First-principles data

## Ir(cyclo[CH2CHCHCHCHCH])(EtCp) adsorbed on Ir(211)
rev-vdW-DF2 results
net charge of the adsorbed species by Bader analysis: -0.17 e
ΔΦ_ads at an area of 1.82 nm² per adsorbate: -1.15 eV
upper end of the adsorbate's harmonic vibrational spectrum: 3103 cm⁻¹

## NH adsorbed on Al/Ni-terminated NiAl(110)
rev-vdW-DF2 results
net charge of the adsorbed species by Bader analysis: -1.36 e
ΔΦ_ads at an area of 0.94 nm² per adsorbate: -0.31 eV
upper end of the adsorbate's harmonic vibrational spectrum: 3400 cm⁻¹

## SiN* on Co/Si-terminated CoSi(100)
rev-vdW-DF2 results
net charge of the adsorbed species by Bader analysis: -0.96 e
ΔΦ_ads at an area of 1.17 nm² per adsorbate: 0.11 eV
upper end of the adsorbate's harmonic vibrational spectrum: 684 cm⁻¹

## butanal adsorbed on bare Cu2O(111), associative (non-dissociative) adsorption at 0.81 nm⁻²
r2SCAN+rVV10 results
net charge of the adsorbed species by Bader partitioning: 0.00 e
vacuum energy level shift on adsorption: -1.05 eV

## BuNH2 adsorbed on Si(100)-(2×1), with one H on each dimer atom, associative (non-dissociative) adsorption at 0.85 nm⁻²
r2SCAN+rVV10 results
net charge of the adsorbed species by Bader partitioning: 0.01 e
vacuum energy level shift on adsorption: -0.43 eV

## CH₃NCH* on Co/Si-terminated CoSi₂(110)
rev-vdW-DF2 results
net charge of the adsorbed species by Bader analysis: -1.00 e
ΔΦ_ads at an area of 1.21 nm² per adsorbate: -0.70 eV
upper end of the adsorbate's harmonic vibrational spectrum: 3037 cm⁻¹

## N₂ on dried a-SiO₂, free OH density 1.4 × 10¹⁴ cm⁻², with strained, exposed Si, associative (non-dissociative) adsorption at 0.69 nm⁻²
r2SCAN+rVV10 results
remark: one small patch, and a learned potential made the glass; the surface is metastable, as it has a lower form
net charge of the adsorbed species by Bader partitioning: 0.00 e
vacuum energy level shift on adsorption: 0.01 eV

## SiCl₄ on GaN(0001) with 0.75 Cl per top Ga atom, associative (non-dissociative) adsorption at 0.95 nm⁻²
r2SCAN+rVV10 results
remark: the slab has an unscreened polarization field; a bond of the surface opens
net charge of the adsorbed species by Bader partitioning: 0.00 e
vacuum energy level shift on adsorption: -0.02 eV